amorphous SiO2 on amorphous InGaZnO4, In atom (bonded to 5 O at 2.02 to 2.15 Å; 4.2 Å from the defect's centre; 4.7 Å into the amorphous InGaZnO4 from the interface) at interstitial O (charge +1; spin moment 1 μB; 2.7 Å into the amorphous InGaZnO4 from the interface) in a stack; r²SCAN ΔSCF on HSE06 geometries (remark: atoms' shifts narrowly missed their lab check; one small model of the interface; the mean of any spin-split line; includes a wider rearrangement of the stack); In 3d CLS vs. the same atom with the defect absent: 0.14 eV
In-Ga-Zn oxide (amorphous, 3:2:1 metal atomic ratio), In atom (with a share of the trapped electrons; neighbours O at 2.15, 2.31, 2.32, 2.51, 2.55 and 2.65 Å; nearest metal In at 2.95 Å; 2.65 Å from the defect) at interstitial H (charge -1; as a hydroxyl; nearest metals Ga at 2.4 Å, Ga at 2.5 Å, Zn at 2.5 Å, In at 2.7 Å and In at 2.7 Å); HSE06 ΔSCF on r²SCAN geometries (remark: not checked against measurements; a learned potential made the glass; it may ionize in a larger cell; metals trap two of the electrons, and in HSE06 such forms are almost never as stable as charge +1; without the cell's charged background, about 0.2 eV higher per unit of positive charge); ΔBE(In 3d) relative to the In mean in the defect-free film: -0.57 eV
In-Ga-Zn oxide (amorphous, 2:3:1 metal atomic ratio), In atom (neighbours O at 2.01, 2.05, 2.05 and 2.14 Å; nearest metal Ga at 3.25 Å; 2.36 Å from the defect) at an O vacancy (charge +2; the missing O was bonded to 3 In; nearest metals In at 2.2 Å, In at 2.4 Å, In at 2.7 Å, Ga at 2.8 Å and Zn at 3.3 Å); HSE06 ΔSCF on r²SCAN geometries (remark: not checked against measurements; a learned potential made the glass; without the cell's charged background, about 0.2 eV higher per unit of positive charge); ΔBE(In 3d) relative to the In mean in the defect-free film: 0.34 eV
amorphous In-Ga oxide (In:Ga = 2:1), metal with a share of the trapped electrons at an O vacancy (charge 0); HSE06 ΔSCF on r²SCAN geometries (remark: not checked against measurements; a learned potential made the glass; some sites may ionize in a larger cell; some sites aren't minima in HSE06; some sites include a lasting rearrangement of the glass); mean In 3d core-level binding-energy shift over 40 In sites (relative to the In mean in the defect-free film): -0.39 eV; minimum In 3d core-level binding-energy shift over 40 In sites (relative to the In mean in the defect-free film): -0.94 eV; ΔBE(In 3d) relative to the In mean in the defect-free film (max of 40 In sites): 0.03 eV; 1σ scatter in ΔEB(In 3d) over 40 sites where the atom is In: 0.27 eV; In 3d ⟨ΔEb⟩ over the 5 sites with bonds to 3 O (zero at the mean In binding energy of the film without defects): -0.29 eV; In 3d ⟨ΔEb⟩ over the 16 sites with bonds to 4 O (zero at the mean In binding energy of the film without defects): -0.41 eV
amorphous In-Ga-Zn oxide (In:Ga:Zn = 1:3:2), In atom (with a share of the trapped electrons; neighbours O at 2.09, 2.11 and 2.25 Å; nearest metal Zn at 2.56 Å; 2.18 Å from the defect) at an O vacancy holding one H (charge -1; as H on metal; the missing O was bonded to 2 In, 1 Ga and 1 Zn; nearest metals Ga at 2.1 Å, In at 2.2 Å, Zn at 2.2 Å, In at 2.4 Å and Zn at 3.2 Å); HSE06 ΔSCF on r²SCAN geometries (remark: not checked against measurements; a learned potential made the glass; it may ionize in a larger cell; metals trap two of the electrons, and in HSE06 such forms are almost never as stable as charge +1; without the cell's charged background, about 0.2 eV higher per unit of positive charge); ΔBE(In 3d) relative to the In mean in the defect-free film: -0.99 eV
amorphous In-Ga-Zn oxide (In:Ga:Zn = 4:2:3), In atom (with a share of the trapped electrons; neighbours O at 2.15, 2.16 and 2.20 Å; nearest metal In at 2.88 Å; 2.01 Å from the defect) at an O vacancy with one H 2.8 Å away (charge -1; as H on metal; the missing O was bonded to 3 In; the metals nearest to the vacant site are In at 1.9 Å, In at 2.0 Å, In at 2.5 Å, In at 3.1 Å and In at 3.2 Å); LAK ΔSCF on r²SCAN geometries (remark: not checked against measurements; a learned potential made the glass; metals trap two of the electrons, and in HSE06 such forms are almost never as stable as charge +1; without the cell's charged background, about 0.2 eV higher per unit of positive charge); ΔBE(In 3d) relative to the In mean in the defect-free film: -0.27 eV
amorphous InGaZnO4 (a-InGaZnO4), In atom (with a share of the trapped electrons; neighbours O at 2.16, 2.24, 2.25 and 2.54 Å; nearest metal In at 2.90 Å; 1.76 Å from the defect) at an O vacancy holding one H (charge -1; as H on metal; the missing O was bonded to 2 In and 1 Zn; nearest metals In at 1.8 Å, In at 1.9 Å, Zn at 2.2 Å, Ga at 2.8 Å and Ga at 3.0 Å); HSE06 ΔSCF on r²SCAN geometries (remark: not checked against measurements; a learned potential made the glass; the structure isn't a minimum in HSE06; it may ionize in a larger cell; metals trap two of the electrons, and in HSE06 such forms are almost never as stable as charge +1; without the cell's charged background, about 0.2 eV higher per unit of positive charge); ΔBE(In 3d) relative to the In mean in the defect-free film: -0.41 eV
In-Ga-Zn oxide (amorphous, 5:1:3 metal atomic ratio), In atom (with a share of the trapped electrons; neighbours O at 2.08, 2.10, 2.14 and 2.25 Å; nearest metal In at 2.84 Å; 4.87 Å from the defect) at interstitial H (charge -1; as a hydroxyl; nearest metals In at 2.5 Å, In at 2.5 Å, Zn at 2.5 Å, In at 2.6 Å and In at 2.7 Å); r²SCAN ΔSCF (remark: not checked against measurements; a learned potential made the glass; it may ionize in a larger cell; metals trap two of the electrons, and in HSE06 such forms are almost never as stable as charge +1; includes a lasting rearrangement of the glass; without the cell's charged background, about 0.2 eV higher per unit of positive charge); ΔBE(In 3d) relative to the In mean in the defect-free film: -0.82 eV
In-Ga-Zn oxide (amorphous, 1:1:4 metal atomic ratio), metal with a share of the trapped electrons at an O vacancy (charge 0); HSE06 ΔSCF on r²SCAN geometries (remark: not checked against measurements; a learned potential made the glass; some sites may ionize in a larger cell); mean In 3d core-level binding-energy shift over 8 In sites (relative to the In mean in the defect-free film): -0.46 eV; minimum In 3d core-level binding-energy shift over 8 In sites (relative to the In mean in the defect-free film): -0.99 eV; ΔBE(In 3d) relative to the In mean in the defect-free film (max of 8 In sites): 0.21 eV; 1σ scatter in ΔEB(In 3d) over 8 sites where the atom is In: 0.34 eV
amorphous In-Ga-O with In:Ga = 1:2, In atom (with a share of the trapped electrons; neighbours O at 2.13, 2.27, 2.31, 2.46 and 2.53 Å; nearest metal Ga at 2.64 Å; 1.68 Å from the defect) at an O vacancy (charge 0; the missing O was bonded to 2 In and 1 Ga; nearest metals Ga at 1.6 Å, In at 1.7 Å, In at 2.7 Å, In at 2.9 Å and Ga at 3.4 Å); LAK ΔSCF on r²SCAN geometries (remark: not checked against measurements; a learned potential made the glass); ΔBE(In 3d) relative to the In mean in the defect-free film: 0.02 eV
amorphous In-Zn-O with In:Zn = 2:1, In atom (neighbours O at 2.03, 2.12, 2.18, 2.24 and 2.26 Å; nearest metal In at 3.08 Å; 3.99 Å from the defect) at an O vacancy (charge +2; the missing O was bonded to 3 In and 1 Zn; nearest metals Zn at 2.1 Å, In at 2.4 Å, In at 2.5 Å, In at 3.0 Å and Zn at 3.7 Å); LAK ΔSCF on r²SCAN geometries (remark: not checked against measurements; a learned potential made the glass; includes a lasting rearrangement of the glass; without the cell's charged background, about 0.2 eV higher per unit of positive charge); ΔBE(In 3d) relative to the In mean in the defect-free film: 0.13 eV
In-Ga-Zn oxide (amorphous, 4:1:1 metal atomic ratio), In atom (with a share of the trapped electrons; neighbours O at 2.12, 2.19, 2.24 and 2.30 Å; nearest metal Zn at 2.99 Å; 5.56 Å from the defect) at interstitial H (charge -1; as a hydroxyl; nearest metals In at 2.4 Å, Ga at 2.5 Å, In at 2.5 Å, In at 2.6 Å and Zn at 2.7 Å); r²SCAN ΔSCF (remark: not checked against measurements; a learned potential made the glass; it may ionize in a larger cell; metals trap two of the electrons, and in HSE06 such forms are almost never as stable as charge +1; includes a lasting rearrangement of the glass; without the cell's charged background, about 0.2 eV higher per unit of positive charge); ΔBE(In 3d) relative to the In mean in the defect-free film: -0.72 eV